DFT results

PBEsol gives tetragonal Mn3Co4Al (space group #139) a current spin polarization (majority spin positive) of 100 %.